Computed values

[RPBE//rev-vdW-DF2] reaction Mo((CH3)3CN)2(N(CH3)2)(NH3)* → Mo((CH3)3CN)2(HN(CH3)2)(NH2)* on Mo/N-terminated β-Mo2N(001) (remark: this method puts whole depositions too far uphill; the program warned about an electronic state): energy of reaction with all species adsorbed separately = -0.36 eV
[rev-vdW-DF2] CHCHCHC* -> CHCHCH* + C* at the Si-terminated tetragonal MoSi2 (112) surface (remark: not checked against measurements; the surface itself rearranges): energy of reaction with all species adsorbed separately = 1.12 eV
[rev-vdW-DF2] bond scission of adsorbed W(CH2)(CH3) that gives W(CH3)* and CH2* on Si-terminated WSi2(112) with the tetragonal crystal structure (remark: this method puts whole depositions too far uphill; the surface itself rearranges): energy of reaction with all species adsorbed separately = 0.13 eV
[RPBE//rev-vdW-DF2] Ta(HI)NI* decomposition to TaNI* and HI* over the N-terminated (10-11) facet of epsilon-TaN (remark: this method puts whole depositions too far uphill): energy of reaction with all species adsorbed separately = -0.23 eV
[RPBE//rev-vdW-DF2] H loss from cyclo[CH2CH2CH2CH2CH]* to the surface, giving cyclo[CH2CH2CH2CHCH]* + H*, on Al/Rh-terminated RhAl(110) (remark: not checked against measurements): energy of reaction with all species adsorbed separately = -0.50 eV
[rev-vdW-DF2] CH3OH* → CH2OH* + H* on Rh(111) (remark: not checked against measurements): energy of reaction with all species adsorbed separately = -0.13 eV
[rev-vdW-DF2] reaction MoCp(CO)2* → MoCp(CO)* + CO* on Mo(110) (remark: this method puts whole depositions too far uphill; close to its periodic image, so may depend on the cell's size): energy of reaction with all species adsorbed separately = 0.77 eV
[rev-vdW-DF2//r2SCAN+rVV10] Cl-covered α-cristobalite SiO2(101) (Cl coverage 4.9 nm⁻²), reaction aniline → NHPh* + H* (by N-H scission, opening one of the surface's Si-O bonds), 1.63 nm² cell (remark: not checked against measurements): adsorbed-product state energy with respect to the isolated reactants = 0.76 eV
[optB88-vdW//rev-vdW-DF2] the reaction Al(CH3)2Cl* → Al(CH3)Cl* + CH3* on Cu(111) (remark: this method puts whole depositions too far uphill): energy of reaction with all species adsorbed separately = 0.39 eV
[RPBE//rev-vdW-DF2] reaction cyclo[CH(Si)CHCHCHCH]* → (Cp)* + Si* on Si-terminated NbSi2(10-12) (remark: not checked against measurements): energy of reaction with all species adsorbed separately = 0.12 eV
[rev-vdW-DF2] surface reaction CHCH(O)CHC(ads) + O(ads) → CCHCH(C)O(ads) + OH(ads) on Ru(0001) (remark: not checked against measurements): energy of reaction with all species adsorbed separately = 0.46 eV
[r2SCAN+rVV10] a-HfO2 with a surface OH coverage of 6.7 per nm², reaction SiH4 → SiH3* + H*, 1.19 nm² cell (remark: not checked against measurements; one patch of a glass that a learned potential made; other bonds change too): adsorbed-product state energy with respect to the isolated reactants = 0.28 eV
[RPBE//rev-vdW-DF2] surface reaction SiI3N(C(CH3)(NCH(CH3)2))(CH(CH3)2)(ads) → iPr-amd(ads) + SiI3(ads) on CoSi2(111) with Si termination, iPr-amd: N,N'-diisopropylacetamidinate (remark: not checked against measurements; a lower, chelated state may have been missed): energy of reaction with all species adsorbed separately = -0.96 eV
[RPBE//rev-vdW-DF2] the reaction TiF* → Ti* + F* on N/Ti-terminated TiN(100) (remark: this method puts whole depositions too far uphill): energy of reaction with all species adsorbed separately = 1.22 eV
[r2SCAN+rVV10//rev-vdW-DF2] the reaction C2H2* → CHC* + H* on Ni(111) (remark: not checked against measurements): energy of reaction with all species adsorbed separately = 0.29 eV
[RPBE//rev-vdW-DF2] *CHNH → *HCN + *H on the Al/Ir-terminated IrAl(110) facet (remark: not checked against measurements): energy of reaction with all species adsorbed separately = 0.34 eV